According to ωB97M-V//r²SCAN+rVV10, the reaction O-SiMe3* + ZrCp(NMe2)3 → O-Zr(C5H5)(NMe2)2* + SiMe3(NMe2) (inhibitor's displacement; following O-H* + SiMe3(NMe2) → O-SiMe3* + HNMe2; the grafted Si is bonded to one O of the surface) on hydroxylated α-cristobalite SiO2(101) with 4.9 single silanols per nm² (1.63 nm² cell) (remark: not checked against measurements; a lower path may exist) has an activation energy from the adsorbed state of 2.11 eV, a ΔE‡ measured from the infinitely separated reactants of 0.90 eV and a reverse barrier from the adsorbed products of 0.87 eV.

At the r²SCAN-D4//PBE0-D3(BJ) level, the gas-phase reaction GaMe3(NH2Me) → GaMe3 + MeNH2 (remark: this method missed its lab check) shows a DH_298 (bond dissociation enthalpy) of 80.8 kJ/mol.

At the r²SCAN+rVV10 level, the reaction O-H* + BCl3 → O-BCl2* + HCl on amorphous HfO2 with 6.7 OH per nm² (1.19 nm² cell) (remark: this method missed its lab check on barriers; includes a surface proton's move; one patch of a glass that a learned potential made; the products lie above the transition state; the saddle covers only an earlier part of the step) shows an activation barrier from the adsorbed state of 0.30 eV.

According to r²SCAN + T-matrix and Boltzmann transport, a vacancy on Mg's site in MgO [Fm-3m] (charge -2, no free-carrier scattering, 1e20 defects/cm³, 300 K, relaxation-time approximation) (remark: this method missed its lab check on dopants that give free carriers; the defect's scattering is probably a little low; the change in the bonds probably reaches beyond the atoms calculated; a lower structure may have been missed; this charge state may not be the stable one) has a frequency at which the cumulative κL reaches 50% of its total of 5.6 THz and a phonon mean free path at 50% cumulative thermal conductivity of 32 nm.

According to rev-vdW-DF2, the band of the Si-H stretch of SiH bonded to three Si (one mode per cell) at the reacting site before the step BH3(g) + H* → BH2* + H2(g) (at a surface Ge atom next to Si) on H-covered Si(001)-2×1 (2.4 nm² cell) (remark: not checked against measurements) has an infrared intensity I⊥ (per cell, field perpendicular to the surface plane) of 17 km/mol.

According to PBE0-D3(BJ)/SMD//B3LYP-D4, the aqueous cleavage of the Si-O bond of Si(OH)2(O⁻)-OSiH3 (a cluster model of SiO2 in an alkali) by water (helped by H3PO4) (3 further explicit waters, etchant at 1 mol/L, associative path) (remark: this method missed its lab check) has a product-complex free energy at 25 °C, referenced to the free reactants of -48.9 kJ/mol.

According to optB88-vdW//rev-vdW-DF2, F adatom on the Ru(0001) surface with an initial I areal density of 5.9 nm⁻² (1.02 nm² cell) (remark: the same calculation in rev-vdW-DF2 missed its lab check on clean surfaces) has an adsorption energy ΔE_ads (exothermic negative) of -4.32 eV and an adsorption energy relative to that on the clean surface (positive = destabilized) of -0.07 eV.

According to r²SCAN, an O atom (bonded to 1 In and 3 Zn; 2.80 Å from the defect) at an O vacancy holding one H (charge +1; as H on metal; the missing O was bonded to 4 Zn; nearest metals Zn at 1.8 Å, Zn at 1.8 Å, Zn at 2.4 Å, Zn at 2.9 Å and Zn at 3.1 Å) in amorphous ternary oxide containing indium and zinc in a mole ratio of 1 to 5 (remark: such values missed their lab check; a learned potential made the glass; the sign means little, as η is near 1) has a ¹⁷O quadrupolar coupling constant C_Q of 1.13 MHz and an asymmetry ηQ of the quadrupole coupling tensor of 0.98.

At the r²SCAN with HSE06 band edges level, Mo in an interstitial position (Mo_i) in ScAl7N8 [Cm] (an ordered alloy, with the pure elements as reservoirs) (remark: a lower state may be missing; an unsure finite-size correction; not checked against measurements) shows a defect formation energy at mid-gap of 7.03 eV and a stable charge state q at midgap EF of 2 e.

According to HSE06 on r²SCAN geometries, a Zn atom (bonded to 4 O; 2.34 Å from the defect) at interstitial H (charge +1; as a hydroxyl; nearest metals Zn at 2.3 Å, Zn at 2.4 Å, Zn at 2.8 Å, In at 2.9 Å and Zn at 2.9 Å) in amorphous In-Ga-Zn oxide (In:Ga:Zn = 4:2:3) (remark: such values missed their lab check; a learned potential made the glass) has a ⁶⁷Zn C_Q of 10.6 MHz.

At the r²SCAN level, an O vacancy near the interface of amorphous HfO2 on amorphous SiO2 (model 2) (1.2 Å into the amorphous SiO2 from interface 1, total charge 0, reaction: Si-Si + a free H atom → Si• + H-Si, or a bridge of H) (remark: one path at one site in one model; not checked against measurements) shows an energy of the initial state relative to the neutral site alone and a free H atom of -0.08 eV, an energy of the transition state relative to the neutral site alone and a free H atom of -0.03 eV and an energy of the final state relative to the neutral site alone and a free H atom of -0.75 eV.

According to r²SCAN on r²SCAN+rVV10 geometries, a surface Cu atom (bonded to 9 Cu, and to Cl of the adsorbate; level with the adsorbate-free surface's top heavy atom; one of 4 alike) beside intact adsorbed MoCl5 on bare Cu(111) slab (coverage 1.14 per nm²) has a Bader charge on Cu in the ground state of 0.14 e.